r2SCAN+rVV10 gives cubic NaSbF6 (Fm-3m, #225) an enthalpy of formation of -2.7 eV/atom. In experiments on it, the formation enthalpy is -2060 kJ/mol, or -2.669 eV/atom (298 K).
r2SCAN+rVV10 predicts that the neutral point defect V_O in monoclinic CoNbO4 (C2/m, #12) (at the O-rich extreme) has an energy of formation of 4.1 eV.
r2SCAN meta-GGA gives triclinic Y36VW5O72 (P-1, #2) an average volume per atom of 13 A^3/atom.
r2SCAN+U gives orthorhombic Sr8Cu7HgF32 (Immm, #71) a D_calc of 4.70 g/cm^3 and a ΔE vs. competing phases of 9 meV atom⁻¹.
r2SCAN+rVV10 predicts that trigonal Pd2Sb3Te (P-3m1, #164) has an average volume per atom of 24 A^3/atom.
r2SCAN meta-GGA gives rhombohedral La2Zn12Al5 (R-3m, #166) an average volume per atom of 17 A^3/atom.
r2SCAN meta-GGA gives orthorhombic Ac2BiTe (Pmmn, #59) a K0 of 51 GPa.
r2SCAN+rVV10 predicts that half-Heusler HfNiSn (F-43m) has a shear modulus of elasticity of 89 GPa and a Young's modulus (Y) of 220 GPa. Measurements on it find a shear modulus of 65.9 GPa (half-Heusler, isotropic polycrystal, printed as c44, RUS) and a Young's modulus of 161.1 GPa (half-Heusler, polycrystal, RUS).